Simulation summary

CoAl intermetallic (space group Pm3̄m, #221), one Br atom captured by the Al monovacancy / r2SCAN+rVV10 on rescaled r2SCAN geometries (remark: not checked against measurements; run without spin, though r2SCAN would give the crystal moments; the small cell strains the interstitial, raising its energy) / log10 of the vacancy concentration per host atom required to trap 50% of the Br at 100 °C -105.4 / log10 of the vacancy concentration per host atom required to trap 50% of the Br at 400 °C -58.7 / log10 of the vacancy concentration per host atom required to trap 50% of the Br at 800 °C -37.1
WC (tungsten carbide) (space group P6̄m2, #187), one Br atom captured by the W monovacancy / RPBE on rescaled r2SCAN geometries (remark: not checked against measurements; the small cell strains the interstitial, raising its energy) / log10 of the vacancy concentration per host atom required to trap 50% of the Br at 100 °C -103.6 / log10 of the vacancy concentration per host atom required to trap 50% of the Br at 400 °C -57.8 / log10 of the vacancy concentration per host atom required to trap 50% of the Br at 800 °C -36.6
VSi₂ (vanadium silicide) (space group P6₂22, #180), one Br atom captured by the Si monovacancy / r2SCAN meta-GGA (remark: not checked against measurements; the lowest interstitial has a host atom off its site, which may take a high barrier to reach; in the undisturbed crystal it would dissolve less, bind to vacancies much more strongly and perhaps move faster) / log10 of the vacancy concentration per host atom required to trap 50% of the Br at 100 °C -90.5 / log10 of the vacancy concentration per host atom required to trap 50% of the Br at 400 °C -50.1 / log10 of the vacancy concentration per host atom required to trap 50% of the Br at 800 °C -31.3